Simulation summary

the gas-phase silylation Ni(EtCp)2 + SiH4 → Ni(EtCp)(SiH3) + EtCpH (EtCpH: 1-ethylcyclopentadiene) was studied in ωB97M-V//ωB97X-D3(BJ), where its quantum tunnelling correction factor at 100 °C from the Eckart model for the highest transition state equals 3.1, its quantum tunnelling correction factor at 200 °C from the Eckart model for the highest transition state equals 2, its quantum tunnelling correction factor at 300 °C from the Eckart model for the highest transition state equals 1.6 and its quantum tunnelling correction factor at 400 °C from the Eckart model for the highest transition state equals 1.4.
Within ωB97M-V//ωB97X-D3(BJ), the gas-phase abstraction Ir(Me-amd)(CO)2 + OH → Ir(CH3NC(CH2)NCH3)(CO)2 + H2O (Me-amd: N,N'-dimethylacetamidinate) is found to have a quantum tunnelling correction factor at 100 °C from the Eckart model for the highest transition state of 1, a quantum tunnelling correction factor at 200 °C from the Eckart model for the highest transition state of 1, a quantum tunnelling correction factor at 300 °C from the Eckart model for the highest transition state of 1 and a quantum tunnelling correction factor at 400 °C from the Eckart model for the highest transition state of 1.
Within ωB97M-V//ωB97X-D3(BJ), the homogeneous gas-phase protolytic reaction between SiH(CH₃)₂(NH₂) and NH₃ producing SiH(CH₃)(NH₂)₂ and CH₄ is found to have a quantum tunnelling correction factor at 100 °C from the Eckart model for the highest transition state of 3, a quantum tunnelling correction factor at 200 °C from the Eckart model for the highest transition state of 1.9, a quantum tunnelling correction factor at 300 °C from the Eckart model for the highest transition state of 1.5 and a quantum tunnelling correction factor at 400 °C from the Eckart model for the highest transition state of 1.3.
the gas-phase protolysis Hf(N(CH3)2)3Cp + CH3OH → Hf(N(CH3)2)3(CH3O) + CpH was studied in ωB97M-V//ωB97X-D3(BJ), where its quantum tunnelling correction factor at 100 °C from the Eckart model for the highest transition state equals 2.4, its quantum tunnelling correction factor at 200 °C from the Eckart model for the highest transition state equals 1.7, its quantum tunnelling correction factor at 300 °C from the Eckart model for the highest transition state equals 1.4 and its quantum tunnelling correction factor at 400 °C from the Eckart model for the highest transition state equals 1.3.
the homogeneous gas-phase protolytic reaction between VCl₄ and H₂O₂ producing V(OOH)Cl₃ and HCl was studied in ωB97M-V//ωB97X-D3(BJ), where its quantum tunnelling correction factor at 100 °C from the Eckart model for the highest transition state equals 1.6, its quantum tunnelling correction factor at 200 °C from the Eckart model for the highest transition state equals 1.3, its quantum tunnelling correction factor at 300 °C from the Eckart model for the highest transition state equals 1.2 and its quantum tunnelling correction factor at 400 °C from the Eckart model for the highest transition state equals 1.2.
gas-phase ligand exchange between SiHCl₂CH₃ and Al(CH₃)₃ to form SiCl₂(CH₃)₂ and AlH(CH₃)₂ was studied in ωB97M-V//ωB97X-D3(BJ), where its quantum tunnelling correction factor at 100 °C from the Eckart model for the highest transition state equals 1, its quantum tunnelling correction factor at 200 °C from the Eckart model for the highest transition state equals 1, its quantum tunnelling correction factor at 300 °C from the Eckart model for the highest transition state equals 1 and its quantum tunnelling correction factor at 400 °C from the Eckart model for the highest transition state equals 1.
Within ωB97M-V//ωB97X-D3(BJ), the homogeneous gas-phase protolytic reaction between SiF₃CH₃ and HF producing SiF₄ and CH₄ is found to have a quantum tunnelling correction factor at 100 °C from the Eckart model for the highest transition state of 1.9, a quantum tunnelling correction factor at 200 °C from the Eckart model for the highest transition state of 1.5, a quantum tunnelling correction factor at 300 °C from the Eckart model for the highest transition state of 1.3 and a quantum tunnelling correction factor at 400 °C from the Eckart model for the highest transition state of 1.2.
Within ωB97M-V//ωB97X-D3(BJ), the abstraction reaction Ti(CH₃)Cl₃ + SiCl₃ → Ti(CH₃)Cl₂ + SiCl₄ in the gas phase is found to have a quantum tunnelling correction factor at 100 °C from the Eckart model for the highest transition state of 1, a quantum tunnelling correction factor at 200 °C from the Eckart model for the highest transition state of 1, a quantum tunnelling correction factor at 300 °C from the Eckart model for the highest transition state of 1 and a quantum tunnelling correction factor at 400 °C from the Eckart model for the highest transition state of 1.